First-principles data

* hydroxylated wurtzite ZnO(0001) surface with 5.6 OH per nm² in bridge sites, surface Zn atom (bonded to 3 O, and to Br of the adsorbate; 1.4 Å below the adsorbate-free surface's top heavy atom; one of 2 alike) beside reacted HBr (split into Br (on Zn) and H (on O)), coverage 0.92 per nm²: r²SCAN+rVV10 (remark: the slab has an unscreened polarization field; other products may be lower) minimum Zn–O bond length 1.92 angstrom, longest Zn–O bond length 1.95 angstrom, zinc–bromine bond distance to the adsorbate 2.63 angstrom
* OH-terminated amorphous InGaZnO4 (6.9 OH nm⁻²), surface Zn atom (bonded to 4 O; 2.6 Å below the adsorbate-free surface's top heavy atom) beside intact adsorbed HfCl4, coverage 0.86 per nm²: r²SCAN+rVV10 (remark: one small patch, and a learned potential made the glass; the surface is metastable, as it has a lower form; a bond of the surface opens) minimum Zn–O bond length 1.90 angstrom, longest Zn–O bond length 2.02 angstrom